First-principles data

## (111)-oriented germanium in which every top surface atom carries one H atom, etch step (*Ge)SiHCl2 → *GeH + SiCl2(g) (SiCl2 leaving), lateral cell size: 1.25 nm²
rev-vdW-DF2//r2SCAN+rVV10 results
remark: r2SCAN+rVV10 missed its lab check on desorption
reaction energy E_rxn with the separated products as the final state: 1.89 eV

## Pt(MeCp)Me3 adsorbed on bare GaN(10-10), coverage 1.01 per nm², reacted: split into PtC8H13 (on Ga and N) and CH3 (on Ga), 4 Pt-C bonds opened
HSE06-D3//r2SCAN+rVV10 results
remark: not checked against measurements; other products may be lower
reaction energy for chemisorption from the gas, with reaction at the surface (negative = exothermic): -2.98 eV

## Nb grain-boundary diffusion in the (11-22)[1-100] symmetric tilt GB of HCP Ru
r2SCAN results
remark: this method missed its lab check
relative energy of substitutional Nb, referenced to the most stable Nb state there: 0.00 eV
substitutional niobium–ruthenium vacancy pair energy relative to the most stable niobium state there: 1.98 eV

## otherwise hydrogen-covered silicon (110) face, band of the antisymmetric C-H stretch of CH3 bonded to Si (2 modes per cell) at the reacting site after the step SiH3CH3(g) → SiH3* + CH3* (at two bonded surface atoms (bare Si and bare Si)), slab model with a cell area of 1.3 nm²
PBEsol results
remark: not checked against measurements; the product may have lower forms
infrared band strength per cell for out-of-plane polarisation: 0.0 km/mol

## β-phase Si3N4 (0001) surface with areal densities of 6.0 NH2/nm² and 6.0 NH/nm², band of the Hf-N stretch of NH2 bonded to Hf (one mode per cell) at the reacting site before the step N-Hf(NH2)(NEtMe)2* + NH3 → N-Hf(NH2)2(NEtMe)* + HNEtMe (earlier: Hf(NEtMe)4 binds at N-H and loses NEtMe as HNEtMe, then NH3 replaces the grafted group's NEtMe with NH2, releasing HNEtMe), slab model with a cell area of 1.5 nm²
PBEsol results
mean length of the bonds involved in the stretch: 2.103 Å

## cubic Y2O3 (Ia-3), Sn on Y's site, charge -2, spin 1/2, on the Y site with 6 O at a mean 2.28 Å, about C3 symmetry, nucleus: Y with 6 O at 2.21 to 2.36 Å, 3.56 Å from the atom with the most spin, mean of 3 alike
HSE06 results
remark: this charge is never the stable one
net spin within the atom's Voronoi cell: 0.062 electrons
spin-up minus spin-down s occupation in the atom's PAW sphere: 0.001 electrons
spin-up minus spin-down p occupation in the atom's PAW sphere: 0.010 electrons
N_d↑ − N_d↓ in the atom's PAW sphere: 0.029 electrons
N_f↑ − N_f↓ in the atom's PAW sphere: 0.003 electrons

## the intermediate in the aqueous cleavage of the Sc-O bond of Sc(OH)2(H2O)-OSc(OH)2(H2O) (a cluster model of Sc2O3) by HF with H3O⁺, 3 further explicit waters, etchant at 1 mol/L, its parts already together, a path on which the metal first binds the new group; at this point: with the bond whole and a new group other than water on the metal
B3LYP-D4/C-PCM results
new bond–leaving group bond angle: 166 °

## an extra B atom in amorphous Ta4N5, in one cell, at the most stable site, with nearby atoms N 1.44, N 1.44, N 1.47, Ta 2.55, Ta 2.56, Ta 2.77, Ta 2.85, Ta 3.01 Å away
r2SCAN results
remark: a most stable site has a host atom moved to another place, and a lower one may have been missed; a learned potential made the glass
lowest of the three B vibrational frequencies with host atoms fixed: 578 cm⁻¹
median of the three boron vibration frequencies in the frozen-host approximation: 965 cm⁻¹
boron vibrational wavenumber in the fixed host (highest of three modes): 990 cm⁻¹

## amorphous indium tungsten zinc oxide (In:W:Zn = 3:1:2 in atomic ratio) with interstitial hydrogen, 155-atom model no. 6, E_F = E_CBM, chemical potential from ½H2
HISS results
remark: a learned potential made the glass; not checked against measurements
defect formation energy at the lowest-energy site, q = +1: -0.43 eV
minimum formation energy across sites in the -1 charge state, excluding non-hydride configurations at -1: -0.67 eV

## gaseous Zr(NEt2), name: (diethylamido)zirconium
binary-encounter-Bethe (BEB) theory on G0W0 levels//ωB97X-D3(BJ) results
remark: not checked against measurements; a ground state's spin is unsure
electron-impact TICS at 8 eV: 2.07 Å²
electron-impact TICS at 10 eV: 3.88 Å²
electron-impact TICS at 12 eV: 5.46 Å²
electron-impact TICS at 15 eV: 7.93 Å²
electron-impact TICS at 20 eV: 12.3 Å²
electron-impact TICS at 30 eV: 17.7 Å²

## nitrogen vacancy (V_N) in the vicinity of the Al2SiO5/GaN(0001) interface, 6.2 Å into the GaN from interface 2, the N face, (000-1), of GaN against Al2SiO5, total charge +1, reaction: the N vacancy + H2 → 2 H on its cations
HISS + transition-state theory with a kT/h prefactor results
remark: one path at one site in one model; the H2 is bound to the site; not checked against measurements
log10 of the ZPE-corrected reverse rate constant in s⁻¹ at 125 °C: -14.5
log10 of the ZPE-corrected reverse rate constant in s⁻¹ at 400 °C: -3.1

## a free-standing (-111) film of 6 cation layers cut from monoclinic (P21/c) HfO2, bare, doped with 2 Nd for Hf and 1 O vacancy per 44 Å² cell, dopants in the second cation layer
r2SCAN on r2SCAN+rVV10 geometries results
remark: the same calculation in r2SCAN+rVV10 missed its lab check; includes a move of the O vacancy to the surface
neodymium segregation energy relative to the mid-slab position, negative values favorable: -0.419 eV per Nd

## W self-diffusion along the coincidence interface of W(110) with Al-terminated α-Al2O3(0001), commensurate 11:4 interface supercell, rotated 7.1°, Al2O3 strained 3%/-3.4%
RPBE results
remark: the same calculation in r2SCAN missed its lab check; an idealized interface; metastable, as the host can rebuild around the defect; the path in the bulk is nearly flat, and its top is unsure; the cell's two interfaces act on each other across the thin layer
activation energy in the easiest direction minus the bulk value: -2.24 eV

## free-standing (-111) slab of monoclinic (P21/c) Hf0.5Zr0.5O2 with 6 cation layers, Hf and Zr on alternating planes, 2×1 lateral cell, bare faces, 2 Y_Hf + 1 V_O in each 88 Å² cell, dopants at the film centre
one-shot HSE06 on r2SCAN+rVV10 orbitals and geometries results
remark: not checked against measurements
solution energy with chemical potentials set by bixbyite-type Y2O3 and m-HfO2: 0.714 eV per Y

## tetragonal Os2Al3 (I4/mmm), freestanding 1.27 nm thick membrane with (101) surface orientation, made, 21 atomic layers, symmetric Al termination, as-cut d_12 = 0.59 Å to the subsurface Al layer
PBEsol on rescaled r2SCAN geometries results
remark: functionals differ widely on its moments
largest local magnetic moment on any atom: 0.15 μB
minimum local magnetic moment (negative if antiparallel to the largest): 0.00 μB
net total of the atom-resolved magnetic moments (21-atom cell): 0.38 μB

## reaction Mo((CH3)3CN)2(N(CH3)2)2(g) + Si2H6(g) → MoSi2(s) + 2 (CH3)3CNH2(g) + 2 CH3NCH2(g) + 2 H2(g)
r2SCAN+rVV10//rev-vdW-DF2 results
remark: this method missed its lab check, putting depositions too far uphill
electronic energy of reaction: -1.12 eV
reaction free energy at 200 °C with each gas at 1 bar: -3.61 eV
reaction free energy at 300 °C with each gas at 1 bar: -4.12 eV
reaction free energy at 400 °C with each gas at 1 bar: -4.62 eV

## reaction IrCp(CO)2* → Ir(cyclo[CCHCHCHCH])(CO)2* + H* on Ir(111) precovered with 1.2 (Cp) per nm², periodic surface cell of 1.61 square nanometres
optB88-vdW//rev-vdW-DF2 results
remark: the same calculation in rev-vdW-DF2 missed its lab check on clean surfaces' barriers
transition-state energy referenced to the vapor-phase reactant: -2.43 eV
TS energy shift, covered minus clean surface, gas-referenced: 0.21 eV

## 4H-SiC(0001):OH (all top Si atoms singly terminated), Al atom (bonded to 3 C, and to O of the surface) of intact adsorbed AlMe3, coverage = 1.02/nm2
PBEsol ΔSCF on r2SCAN+rVV10 geometries results
remark: not checked against measurements; an idealized termination
Al 2p3/2 core-level shift vs. Al bonded to 3 C in gas-phase Al(CH3)3: -2.20 eV

## cubic gallium phosphide (F-43m), Si_P substitutional defect at a 90° Shockley partial with Ga core, Burgers vector 1/6⟨112⟩, line along ⟨110⟩, glide plane (111), core structure: glide set, with the double-period reconstruction, one defect per 15.4 Å of line
r2SCAN results
shortest interatomic distance to Si at the core in charge state +1: 2.34 Å
Löwdin charge on Si at the dislocation core in charge state +1: -0.02 e
separation between the most favourable binding site and the centre of the dislocation core in charge state +1: 0.2 Å
excess Voronoi volume of its most stable site in the clean dislocation core, for charge state +1: 1.7 %

## hexagonal lanthanum oxide, point defect Sb_La, spin magnetic moments of 1 and 0 μB in charge states +1 and 0, respectively
HISS results
remark: one charge is never the lowest (negative U); the host also self-traps holes; such barriers missed their lab check, and real ones can be far lower
classical hole capture barrier at charge 0 from the configuration coordinate diagram: 0.33 eV
Marcus activation energy for hole capture by the defect in charge state 0: 0.21 eV

## amorphous In2O3, O atom (neighbours In at 2.07 Å (which has 5 O), In at 2.12 Å (6 O), In at 2.15 Å (6 O); 2.21 Å from the defect) at an O vacancy (charge +2; the missing O was bonded to 3 In; nearest metals In at 2.0 Å, In at 2.1 Å, In at 2.2 Å, In at 3.4 Å and In at 3.6 Å)
r2SCAN with half a core hole results
remark: such values missed their lab check; a learned potential made the glass
O K-edge absorption onset shift relative to the same atom without the defect: -0.11 eV
shift of the intensity-weighted mean energy of the O K-edge absorption vs. the same atom with the defect absent: -0.24 eV

## sapphire (alumina), Si_Al-Ga_Al pair, charge 0, spin 1/2, about C3 symmetry, nucleus: O with 4 Al at 1.82 to 2.02 Å, 4.17 Å from the atom with the most spin, mean of 3 alike
HSE06 results
remark: this charge is never the stable one; the sign means little, as η is near 1
¹⁷O C_Q: 2.19 MHz
electric field gradient asymmetry parameter: 0.91

## V_O + S near the interface of a-SiO2 on a-InGaZnO4, depth in a-InGaZnO4 = 0.8 Å, relative to interface 1
TASK results
remark: one site in one model; one charge is only metastable; the glass itself may hold the carrier; the passivant doesn't stay bonded at the defect; includes a wider rearrangement of the stack; an unsure charge correction; its depth differs with its charge; the same calculation in HSE06 missed its lab check
thermodynamic charge-state transition energy (+6/+5) measured from the valence band top of amorphous InGaZnO4: 3.38 eV

## reaction Sc(Me-amd)3* → Sc(CH3NC(CH3)NCH2)(Me-amd)2* + H* on Al/Sc-terminated Al3Sc(111) precovered with 2.0 Me-amd per nm², 2.03 nm² cell, Me-amd: N,N'-dimethylacetamidinate
rev-vdW-DF2 results
remark: this method missed its lab check on clean surfaces' barriers; the layer rearranges into a higher form than its reference, and a lower one may exist; any barrier to entering the layer is left out
transition-state energy referenced to the vapor-phase reactant: 0.22 eV